Simulation summary

Cs6Fe2O5 (space group Cm) by HSE06 → computed energy band gap 2.84 eV
DyNiP (space group P6_3/mmc) by r²SCAN → mean Dy Bader volume 15.4 Å^3, mean Ni Bader volume 14.7 Å^3, mean P Bader volume 20.0 Å^3